formula & case & theory & remark & initial-state O 1s core-level binding energy shift relative to the O average in the defect-free film [eV] & O 1s binding energy shift in the initial-state approximation, relative to the same atom without the defect [eV] \\
\hline
InGaZnO4 in the amorphous state & O atom (bonded to 4 In; 2.43 Å from the defect) at an O vacancy (charge +2; the missing O was bonded to 3 In and 1 Zn; nearest metals In at 2.1 Å, Zn at 2.2 Å, In at 2.4 Å, In at 2.9 Å and Ga at 3.0 Å) & DFT-r2SCAN & not checked against measurements; a learned potential made the glass; without the cell's charged background, about 0.2 eV higher per unit of positive charge; with the core hole its sign may differ & 0.53 & 0.24 \\